Simulation summary

* the 180° domain wall on (10-10) in wurtzite Ga0.750Sc0.250N, the zigzag inversion boundary IDB*, one random arrangement of 216 sites: HSE06 on r²SCAN+rVV10 geometries (remark: not checked against measurements; the path didn't fully converge) average barrier to domain-wall displacement by one step with the wall constrained to stay planar 382 mJ/m²
* 180° domain wall on the (010) plane of Pca2_1 Hf₀.₉₆₄La₀.₀₁₈Ta₀.₀₁₈O₂, tetragonal distortion pattern reversed across the wall, polar layers aligned, Pbca-like at the wall, single random configuration of 168 sites: r²SCAN+rVV10 (remark: not checked against measurements; its three steps pass no La) mean barrier for the wall to move one step, held flat (with oxygen crossing the cation plane) 289 mJ/m²
* 180-degree domain wall lying in the (100) plane of tetragonal Pb₀.₆₆₇Sr₀.₃₃₃TiO₃, single random configuration of 180 sites: HSE06 on r²SCAN+rVV10 geometries (remark: not checked against measurements; its three steps pass no Sr; may not be converged with the cell's length) average barrier to domain-wall displacement by one step with the wall constrained to stay planar 36 mJ/m²